{"formula": "aqueous [Y(C5H7O2)(H2O)6]²⁺", "case": "dodecahedral, singlet, ligand bound by 2 carbonyl O; ligand, in any protonation state: acetylacetonate", "xc": "ωB97M-V/SMD//B3LYP-D4 with no outer waters", "lowest Wiberg bond order from Y to the ligand's carbonyl O": 0.41, "highest Wiberg bond order from Y to the ligand's carbonyl O": 0.44, "minimum Y–water Wiberg bond order": 0.28, "largest Y–water Wiberg bond order": 0.31}